DFT results

* cubic perovskite RbZnF3 (Pm-3m), Al substituting for Zn, 1 in 8: DFT-PBEsol (remark: doubtful) substitution energy -2.30 eV
* Hf3C2N (C2/m), Ta substituting for Hf (site 1 of 2), 1 in 15: DFT-PBEsol lattice constant a 5.577 Å, lattice constant b 9.679 Å, lattice constant c 3.227 Å, mean distance from the doped site to its 6 nearest neighbours 2.250 Å, change in volume per atom -0.732 %